{"compound": "ordered AuBr₀.₂₅Cl₀.₇₅", "space_group": "Amm2", "method": "GGA-PBEsol", "formation enthalpy [eV atom⁻¹]": 0.11}
{"compound": "VSn3Se8", "space_group": "P2/m", "method": "rVV10", "formation enthalpy [eV atom⁻¹]": -0.35}